Computed values

Compound & System & Functional & Remark & Shift in adsorption energy vs. the clean surface (positive if weaker) [eV] \\
\hline
MoO2(acac)2 on O-precovered Mo(321) (7.8 O per nm²) & 1.67 nm² cell, acac: acetylacetonate & optB88-vdW//rev-vdW-DF2 & the same calculation in rev-vdW-DF2 missed its lab check on clean surfaces; an adsorbed state may be short-lived; it binds differently on the clean surface & 3.12 \\
MeCp-precovered Ru(0001) (1.9 ligands/nm²) with adsorbed CH2OH & supercell area of 1.59 nm² & r2SCAN+rVV10//rev-vdW-DF2 & the same calculation in rev-vdW-DF2 missed its lab check on clean surfaces; the clean surface's cell may differ in width & 0.13 \\
adsorbed IrCl(CO)3 on Ir(111) with preadsorbed NH at 5.8 per nm² & supercell area of 1.03 nm² & r2SCAN+rVV10//rev-vdW-DF2 & the same calculation in rev-vdW-DF2 missed its lab check on clean surfaces; a bond is so stretched that an adsorbate may be little more than its pieces; the layer rearranges into a higher form than its reference, and a lower one may exist; it may split as it lands & 0.57 \\